DFT results

At the DFT (PBEsol) level, ordered Sc0.5In0.5N (space group No. 166) (-1.5% strain applied along the [0001] axis) shows a static εr of 41.3.